Computed values

Q: What does rev-vdW-DF2 give for Ca2LaInN (space group No. 123)?
A: The DOS near EF (about ±0.2 eV) is 1.002 states/eV per atom.

Q: What does MS-B86bl give for Ta4InC2P (space group No. 187)?
A: The DOS near EF (about ±0.2 eV) is 0.373 states/eV per atom.

Q: What does HSE06 give for BaMgPd2Al2 (space group No. 164)?
A: The DOS near EF (about ±0.2 eV) is 0.473 states/eV per atom.

Task: estimate the WC result for CdSnTe2 (space group R-3m).
Answer: DOS near EF (about ±0.2 eV) 0.287 states/eV per atom and average vF 6.174 10⁵ m/s

Task: estimate the optB88-vdW result for ordered Zr0.5Ti0.5Se2 (space group No. 10) (+3% equibiaxial strain in (100), other strain components zero) (remark: doubtful: the average over energy may be far from the value at the Fermi level itself, and can even change the other way).
Answer: DOS near EF (about ±0.2 eV) 0.221 states/eV per atom

Task: estimate the r²SCAN result for Nb3Ta2Mo2 (space group No. 166) (lattice fixed to that of Nb3W2Mo2).
Answer: DOS near EF (about ±0.2 eV) 0.874 states/eV per atom

Task: estimate the PBEsol result for Sn2Ge3C (space group No. 156) (+2.4% equibiaxial strain in (10-10), other strain components zero).
Answer: DOS near EF (about ±0.2 eV) 0.121 states/eV per atom, ΔE vs. the undeformed cell 13.09 meV/atom and mean in-plane stress σ∥ (positive = tensile) 3.668 GPa

Task: estimate the r²SCAN result for Si3C (space group No. 156).
Answer: DOS near EF (about ±0.2 eV) 0.182 states/eV per atom, average vF 4.880 10⁵ m/s, isotropically averaged Drude plasma energy 2.803 eV, free-carrier plasma energy in the ab plane 3.133 eV, ħω_p,c 1.986 eV and orientationally averaged ρλ figure of merit 32.61 10⁻¹⁶ Ω m²